DFT results

According to r2SCAN meta-GGA, AcMoO4Br in C2/m has a volume of 21 Å³ per atom.

At the r2SCAN meta-GGA level, I₂KO₈V in P2₁/c, No. 14 shows a volume of 16 Å³ per atom.

According to r2SCAN meta-GGA, AgRu₂Zn₉ in P4/mmm, No. 123 has a volume of 14 Å³ per atom.

At the r2SCAN meta-GGA level, SrHfRh in P4/nmm shows a volume of 28 Å³ per atom.

At the r2SCAN meta-GGA level, Cu₂Si in Cm, No. 8 shows a volume of 12 Å³ per atom.

According to r2SCAN+rVV10, C₁₄H₁₅BrN₂O₂ in C2, No. 5 has a volume of 10 Å³ per atom.

At the r2SCAN+U level, CeCu₂F₈Tl in I422, No. 97 shows a volume of 15 Å³ per atom.

According to r2SCAN+U, BiMn6O8(PO4) in F-43m has a volume of 11 Å³ per atom.